Q: What does PBEsol give for Se_P (site 1 of 2) in tetragonal Al4P2AsSb (I-4) (1 in every 8 substituted) (remark: doubtful)?
A: The total spin magnetic moment of the cell is 0.093 Bohr magnetons and the maximum local spin moment is 0.001 Bohr magnetons.

Task: estimate the r²SCAN result for Si_O in rhombohedral barium titanium oxide (1 in every 21 substituted).
Answer: total spin magnetic moment of the cell 2 Bohr magnetons and maximum local spin moment 0.704 Bohr magnetons

Task: estimate the r²SCAN result for F_i^0 in orthorhombic Sn2GeSiO8 (Imm2) (36 atoms/cell).
Answer: total spin magnetic moment of the cell 1 Bohr magnetons and maximum local spin moment 0.542 Bohr magnetons

Q: What does PBEsol give for Bi_Pt in tetragonal PtTiSr2O6 (I4/m) (1 in every 4 substituted) (remark: doubtful)?
A: The total spin magnetic moment of the cell is 0.105 Bohr magnetons and the maximum local spin moment is 0.016 Bohr magnetons.

Task: estimate the LDA result for Sn_Al in Rh2O3(II)-type aluminium oxide (1 in every 16 substituted).
Answer: total spin magnetic moment of the cell 0.902 Bohr magnetons and maximum local spin moment 0.336 Bohr magnetons

Q: What does r²SCAN give for Co_Sc^0 in orthorhombic Co2NbScSb2 (Pmn2_1) (24 atoms/cell)?
A: The total spin magnetic moment of the cell is 4 Bohr magnetons and the maximum local spin moment is 2.273 Bohr magnetons.

Task: estimate the r²SCAN result for Al substituting for Mn in Mg2MnO3 (Immm) (1 in 6) (remark: doubtful: the moment doesn't fit the electron count, so bands are partly filled on this k-mesh).
Answer: total spin magnetic moment of the cell 4.201 Bohr magnetons and maximum local spin moment 4.295 Bohr magnetons

Task: estimate the PBEsol result for Ge_Ni (site 3 of 3) in rhombohedral Ni5Ba6O15 (R32) (1 in every 5 substituted).
Answer: total spin magnetic moment of the cell 2 Bohr magnetons and maximum local spin moment 1.511 Bohr magnetons

Q: What does PBEsol give for Sc_W in wolframite-type magnesium tungsten oxide (P2/c) (1 in every 4 substituted)?
A: The total spin magnetic moment of the cell is 3 Bohr magnetons and the maximum local spin moment is 0.554 Bohr magnetons.

Q: What does r²SCAN give for O_F in rutile nickel difluoride (1 in every 16 substituted)?
A: The total spin magnetic moment of the cell is 1 Bohr magnetons and the maximum local spin moment is 1.809 Bohr magnetons.

Q: What does PBEsol+D3(BJ) give for Cl_O in a sheet of TeO3 (tellurium trioxide) (1 in every 24 substituted) (remark: doubtful: the moment doesn't fit the electron count, so bands are partly filled on this k-mesh)?
A: The total spin magnetic moment of the cell is 0.500 Bohr magnetons and the maximum local spin moment is 0.049 Bohr magnetons.

Task: estimate the r2SCAN+rVV10 result for Ag_i^0 in 6H-perovskite Ru2LaBa3O9 (30 atoms/cell).
Answer: total spin magnetic moment of the cell 5 Bohr magnetons and maximum local spin moment 0.933 Bohr magnetons

Task: estimate the HSE06 result for Ni_Ag^0 (site 1 of 2) in monoclinic Ag3Ni2PtO6 (C2/m) (36 atoms/cell) (remark: doubtful).
Answer: total spin magnetic moment of the cell 8 Bohr magnetons and maximum local spin moment 1.660 Bohr magnetons

Task: estimate the r²SCAN result for Sb substituting for Zn (next to 3 S and 1 Te) in Zn4SSeTe2 (R3m) (1 in 16).
Answer: total spin magnetic moment of the cell 1 Bohr magnetons and maximum local spin moment 0.335 Bohr magnetons

Task: estimate the HSE06+D3(BJ) result for Sb substituting for Sn in ZrSnS2Se2 (P-3m1) (1 in 4) (remark: doubtful).
Answer: total spin magnetic moment of the cell 0.500 Bohr magnetons and maximum local spin moment 0.096 Bohr magnetons

Q: What does rVV10 give for V_Br^0 in monoclinic Al2S2ClBr (Cm) (36 atoms/cell)?
A: The total spin magnetic moment of the cell is 1 Bohr magnetons and the maximum local spin moment is 0.281 Bohr magnetons.

Task: estimate the PBEsol result for Pb_Sc (site 3 of 3) in monoclinic scandium(III) oxide (1 in every 12 substituted) (remark: doubtful).
Answer: total spin magnetic moment of the cell 0.453 Bohr magnetons and maximum local spin moment 0.085 Bohr magnetons

Task: estimate the HSE06 result for Br_O (6-fold site) in tetragonal strontium titanium oxide (1 in every 24 substituted) (remark: doubtful).
Answer: total spin magnetic moment of the cell 0.500 Bohr magnetons and maximum local spin moment 0.056 Bohr magnetons

Task: estimate the r2SCAN+rVV10 result for vanadium substituting for Cr (site 1 of 2) in monoclinic Mn3Cr3O8 (C2/m) (1 in every 6 substituted) (remark: not the ground state).
Answer: total spin magnetic moment of the cell 45 Bohr magnetons and maximum local spin moment 4.134 Bohr magnetons

Task: estimate the r2SCAN+D3(BJ) result for N substituting for O (site 2 of 2) in LuH2O2Cl (Pnma) (12.5% N).
Answer: total spin magnetic moment of the cell 1 Bohr magnetons

Task: estimate the MVS result for Nb_Si (6-fold site) in gamma-silicon nitride (4.17% Nb substitution).
Answer: total spin magnetic moment of the cell 1.005 Bohr magnetons and maximum local spin moment 0.713 Bohr magnetons

Task: estimate the PBEsol+D3(BJ) result for As substituting for Se in a sheet of Sn3S4Se2 (25% As) (remark: doubtful).
Answer: total spin magnetic moment of the cell 0.317 Bohr magnetons and maximum local spin moment 0.126 Bohr magnetons

Task: estimate the optB88-vdW result for Zn_Li (next to 1 As, 3 Li and 2 Sb) in orthorhombic Li4Cs2AsSb (Pmm2) (1 in every 16 substituted) (remark: doubtful).
Answer: total spin magnetic moment of the cell 0.000 Bohr magnetons and maximum local spin moment 0.000 Bohr magnetons

Task: estimate the AM05 result for Al_Ge in tetragonal GeS2 (germanium(IV) sulfide) (I-42d) (25% Al substitution) (remark: doubtful: the moment doesn't fit the electron count, so bands are partly filled on this k-mesh).
Answer: total spin magnetic moment of the cell 0.887 Bohr magnetons and maximum local spin moment 0.086 Bohr magnetons